DFT results

At the r2SCAN level, an O atom (bonded to 3 Ga; 2.94 Å from the defect) at interstitial H (charge -1; as H on metal; nearest metals Ga at 1.6 Å, In at 2.1 Å, Ga at 3.0 Å, Ga at 3.0 Å and Ga at 3.3 Å) in amorphous In-Ga oxide (In:Ga = 1:5) (remark: such values missed their lab check; a learned potential made the glass; usually not the lowest form at this charge) shows an electric quadrupole coupling constant C_Q of the O-17 nucleus of 5.21 MHz and an EFG asymmetry parameter η of 0.16. According to HSE06 on r2SCAN geometries, an O atom (bonded to 1 In and 2 Ga; 2.61 Å from the defect) at an O vacancy with one H 2.6 Å away (charge -1; as H on metal; the missing O was bonded to 1 In and 2 Ga; the metals nearest to the vacant site are Ga at 1.4 Å, In at 1.9 Å, Ga at 2.1 Å, Zn at 3.1 Å and Ga at 3.4 Å) in amorphous oxide with a metal composition of In:Ga:Zn = 1:4:1 (remark: such values missed their lab check; a learned potential made the glass; metals trap two of the electrons, and in HSE06 such forms are almost never as stable as charge +1) has an electric quadrupole coupling constant C_Q of the O-17 nucleus of 6.44 MHz. According to HSE06 on r2SCAN geometries, an O atom (bonded to 2 In and 2 Zn; 3.51 Å from the defect) at interstitial H (charge -1; as a hydroxyl; nearest metals Zn at 2.5 Å, Zn at 2.6 Å, In at 2.7 Å, In at 2.8 Å and In at 3.1 Å) in amorphous oxide with a metal composition of In:Ga:Zn = 1:3:6 (remark: such values missed their lab check; a learned potential made the glass; metals trap two of the electrons, and in HSE06 such forms are almost never as stable as charge +1) has an electric quadrupole coupling constant C_Q of the O-17 nucleus of 3.45 MHz. According to r2SCAN, an O atom (bonded to 3 In and 1 Zn; 3.98 Å from the defect) at interstitial H (charge -1; as H on metal; nearest metals In at 1.9 Å, In at 2.0 Å, Zn at 2.9 Å, In at 3.1 Å and In at 3.1 Å) in amorphous In-Zn-O with In:Zn = 2:1 (remark: such values missed their lab check; a learned potential made the glass; usually not the lowest form at this charge) has an electric quadrupole coupling constant C_Q of the O-17 nucleus of -2.47 MHz and an EFG asymmetry parameter η of 0.82. At the r2SCAN level, an O atom (bonded to 3 Ga; 3.76 Å from the defect) at interstitial H (charge +1; as a hydroxyl; nearest metals Ga at 2.3 Å, Ga at 2.4 Å, Ga at 2.6 Å, Zn at 2.6 Å and Ga at 3.1 Å) in amorphous Ga-Zn-O with Ga:Zn = 5:1 (remark: such values missed their lab check; a learned potential made the glass) shows an electric quadrupole coupling constant C_Q of the O-17 nucleus of 5.63 MHz and an EFG asymmetry parameter η of 0.11. According to r2SCAN, an O atom (bonded to 3 In and 1 Zn; 3.99 Å from the defect) at interstitial H (charge -1; as H on metal; nearest metals In at 1.9 Å, In at 2.1 Å, Zn at 2.7 Å, Zn at 2.9 Å and In at 3.1 Å) in amorphous oxide with a metal composition of In:Ga:Zn = 5:1:6 (remark: such values missed their lab check; a learned potential made the glass; usually not the lowest form at this charge) has an electric quadrupole coupling constant C_Q of the O-17 nucleus of -3.13 MHz and an EFG asymmetry parameter η of 0.22. At the LAK on r2SCAN geometries level, an O atom (bonded to 2 In, 1 Ga and 1 Zn; 3.32 Å from the defect) at an O vacancy (charge +2; the missing O was bonded to 1 In, 2 Ga and 1 Zn; nearest metals In at 2.0 Å, Ga at 2.0 Å, Zn at 2.2 Å, Ga at 2.4 Å and Ga at 3.4 Å) in amorphous oxide with a metal composition of In:Ga:Zn = 2:3:1 (remark: such values missed their lab check; a learned potential made the glass; includes a lasting rearrangement of the glass; the sign means little, as η is near 1) shows an electric quadrupole coupling constant C_Q of the O-17 nucleus of -1.91 MHz. According to r2SCAN, an O atom (bonded to 2 Ga and 1 Zn; 3.89 Å from the defect) at interstitial H (charge -1; as a hydroxyl; nearest metals Ga at 2.5 Å, Ga at 2.7 Å, Ga at 3.1 Å, Ga at 3.3 Å and Ga at 3.3 Å) in amorphous Ga-Zn-O with Ga:Zn = 2:1 (remark: such values missed their lab check; a learned potential made the glass; metals trap two of the electrons; includes a lasting rearrangement of the glass) has an electric quadrupole coupling constant C_Q of the O-17 nucleus of 5.14 MHz and an EFG asymmetry parameter η of 0.65. According to HSE06 on r2SCAN geometries, an O atom (bonded to 1 Ga and 2 Zn at 1.83 to 1.94 Å) in amorphous Ga-Zn-O with Ga:Zn = 1:5 (quenched, defect-free, sample ID 5) (remark: such values missed their lab check; a learned potential made the glass) has an electric quadrupole coupling constant C_Q of the O-17 nucleus of 3.55 MHz. At the HSE06 on r2SCAN geometries level, an O atom (bonded to 1 In, 1 Ga and 1 Zn; to 2 In, 1 Ga and 1 Zn without the defect; 2.39 Å from the defect) at an O vacancy holding two H (charge 0; as two H on metals; the missing O was bonded to 4 In; nearest metals In at 2.2 Å, In at 2.3 Å, In at 2.4 Å, In at 2.8 Å and Zn at 3.0 Å) in amorphous oxide with a metal composition of In:Ga:Zn = 2:1:3 (remark: such values missed their lab check; a learned potential made the glass) shows an electric quadrupole coupling constant C_Q of the O-17 nucleus of 5.31 MHz. According to HSE06 on r2SCAN geometries, an O atom (bonded to 3 In and 1 Ga at 1.91 to 2.63 Å) in amorphous In-Ga-O with In:Ga = 2:1 (quenched, defect-free, sample ID 8) (remark: such values missed their lab check; a learned potential made the glass) has an electric quadrupole coupling constant C_Q of the O-17 nucleus of 3.77 MHz. At the r2SCAN level, an O atom (bonded to 2 In and 1 Ga; 2.76 Å from the defect) at an O vacancy holding two H (charge 0; as two H on metals; the missing O was bonded to 3 In and 1 Ga; nearest metals Ga at 1.9 Å, In at 2.3 Å, In at 2.4 Å, In at 2.8 Å and Zn at 3.3 Å) in low-density a-InGaZnO4 (ρ = 5.53 g/cm³) (remark: such values missed their lab check; a learned potential made the glass; includes a lasting rearrangement of the glass; the sign means little, as η is near 1) shows an electric quadrupole coupling constant C_Q of the O-17 nucleus of 4.36 MHz and an EFG asymmetry parameter η of 0.92. According to r2SCAN, an O atom (bonded to 2 Ga and 1 Zn; 2.78 Å from the defect) at an O vacancy holding one H (charge +1; as H on metal; the missing O was bonded to 2 Ga and 1 Zn; nearest metals Zn at 1.9 Å, Ga at 2.0 Å, Ga at 3.1 Å, Zn at 3.3 Å and Zn at 3.5 Å) in amorphous Ga-Zn oxide (Ga:Zn = 1:1) (remark: such values missed their lab check; a learned potential made the glass) has an electric quadrupole coupling constant C_Q of the O-17 nucleus of 5.73 MHz and an EFG asymmetry parameter η of 0.49. According to HSE06 on r2SCAN geometries, an O atom (bonded to 2 Ga and 2 Zn at 1.85 to 2.25 Å) in amorphous Ga-Zn-O with Ga:Zn = 1:2 (quenched, defect-free, sample ID 6) (remark: such values missed their lab check; a learned potential made the glass) has an electric quadrupole coupling constant C_Q of the O-17 nucleus of -2.71 MHz. At the HSE06 on r2SCAN geometries level, an O atom (bonded to 1 In and 2 Ga; 2.73 Å from the defect) at an O vacancy (charge 0; the missing O was bonded to 3 In and 1 Ga; nearest metals In at 1.7 Å, Ga at 1.8 Å, In at 2.2 Å, In at 2.6 Å and Ga at 3.0 Å) in amorphous In-Ga oxide (In:Ga = 1:1) (remark: such values missed their lab check; a learned potential made the glass) shows an electric quadrupole coupling constant C_Q of the O-17 nucleus of 6.12 MHz. At the LAK on r2SCAN geometries level, an O atom (bonded to 1 In and 2 Ga; 3.06 Å from the defect) at interstitial H (charge +1; as a hydroxyl; nearest metals Ga at 2.2 Å, Ga at 2.4 Å, Ga at 2.7 Å, Ga at 2.7 Å and Ga at 2.8 Å) in amorphous In-Ga-O with In:Ga = 1:2 (remark: such values missed their lab check; a learned potential made the glass; includes a lasting rearrangement of the glass) shows an electric quadrupole coupling constant C_Q of the O-17 nucleus of 4.77 MHz. At the r2SCAN level, an O atom (neighbours Zn at 1.98 Å (which has 4 O), Zn at 1.98 Å (3 O), Zn at 2.08 Å (6 O), In at 2.23 Å (6 O); 2.5 Å from the defect) at an O vacancy holding one H (charge -1; as H on metal; the missing O was bonded to 1 In and 3 Zn; nearest metals Zn at 2.2 Å, Zn at 2.2 Å, Zn at 2.2 Å, In at 2.3 Å and Zn at 2.7 Å) in amorphous In-Zn-O with In:Zn = 1:1 (remark: such values missed their lab check; a learned potential made the glass; it may ionize in a larger cell; metals trap two of the electrons, and in HSE06 such forms are almost never as stable as charge +1) shows an electric quadrupole coupling constant C_Q of the O-17 nucleus of 2.87 MHz and an EFG asymmetry parameter η of 0.74. According to HSE06 on r2SCAN geometries, an O atom (bonded to 1 In and 3 Zn; 3.34 Å from the defect) at an O vacancy with one H 4.2 Å away (charge -1; as H on metal; the missing O was bonded to 4 Zn; the metals nearest to the vacant site are Zn at 1.5 Å, Zn at 1.7 Å, In at 2.1 Å, Zn at 2.7 Å and Zn at 3.3 Å) in amorphous In-Ga-Zn oxide (In:Ga:Zn = 1:1:4) (remark: such values missed their lab check; a learned potential made the glass; it may ionize in a larger cell; metals trap two of the electrons, and in HSE06 such forms are almost never as stable as charge +1) has an electric quadrupole coupling constant C_Q of the O-17 nucleus of 3.05 MHz. According to r2SCAN, an O atom (bonded to 2 In and 1 Zn; to 2 In and 2 Ga without the defect; 1.90 Å from the defect) at an O vacancy (charge +2; the missing O was bonded to 1 In and 2 Zn; nearest metals Zn at 2.0 Å, In at 2.0 Å, Zn at 2.1 Å, Ga at 3.5 Å and In at 3.7 Å) in amorphous oxide with a metal composition of In:Ga:Zn = 1:2:1 (remark: such values missed their lab check; a learned potential made the glass; includes a lasting rearrangement of the glass) has an electric quadrupole coupling constant C_Q of the O-17 nucleus of 5.69 MHz and an EFG asymmetry parameter η of 0.57. According to r2SCAN, an O atom (bonded to 2 In and 1 Ga at 1.85 to 2.12 Å) in amorphous In-Ga-Zn oxide (In:Ga:Zn = 3:2:1) (defect-free, quenched sample 4) (remark: such values missed their lab check; a learned potential made the glass) has an electric quadrupole coupling constant C_Q of the O-17 nucleus of 5.66 MHz and an EFG asymmetry parameter η of 0.46. According to HSE06 on r2SCAN geometries, an O atom (bonded to 3 In and 2 Zn; 3.30 Å from the defect) at an O vacancy with one H 2.4 Å away (charge -1; as H on metal; the missing O was bonded to 2 In and 2 Zn; the metals nearest to the vacant site are In at 1.8 Å, Zn at 2.2 Å, In at 2.4 Å, Zn at 2.4 Å and Zn at 3.5 Å) in amorphous In-Zn oxide (In:Zn = 1:2) (remark: such values missed their lab check; a learned potential made the glass; it may ionize in a larger cell; metals trap two of the electrons, and in HSE06 such forms are almost never as stable as charge +1) has an electric quadrupole coupling constant C_Q of the O-17 nucleus of 1.28 MHz. At the r2SCAN level, an O atom (bonded to 4 In; 3.43 Å from the defect) at an O vacancy holding one H (charge +1; as H on metal; the missing O was bonded to 3 In; nearest metals In at 1.9 Å, In at 2.0 Å, In at 2.1 Å, In at 3.6 Å and In at 3.7 Å) in amorphous In-Zn-O with In:Zn = 5:1 (remark: such values missed their lab check; a learned potential made the glass) shows an electric quadrupole coupling constant C_Q of the O-17 nucleus of -1.54 MHz and an EFG asymmetry parameter η of 0.19. According to LAK on r2SCAN geometries, an O atom (bonded to 2 In and 1 Zn; 2.84 Å from the defect) at interstitial H (charge -1; as a hydroxyl; nearest metals Zn at 2.5 Å, Ga at 2.7 Å, In at 2.7 Å, Zn at 2.7 Å and In at 2.9 Å) in amorphous oxide with a metal composition of In:Ga:Zn = 3:1:1 (remark: such values missed their lab check; a learned potential made the glass; it may ionize in a larger cell; metals trap two of the electrons, and in HSE06 such forms are almost never as stable as charge +1) has an electric quadrupole coupling constant C_Q of the O-17 nucleus of 4.15 MHz. According to HSE06 on r2SCAN geometries, an O atom (bonded to 1 In, 1 Ga and 1 Zn; 2.82 Å from the defect) at interstitial H (charge +1; as a hydroxyl; nearest metals Zn at 2.4 Å, Zn at 2.4 Å, In at 2.5 Å, In at 2.6 Å and Ga at 2.7 Å) in amorphous oxide with a metal composition of In:Ga:Zn = 2:1:2 (remark: such values missed their lab check; a learned potential made the glass) has an electric quadrupole coupling constant C_Q of the O-17 nucleus of 5.16 MHz.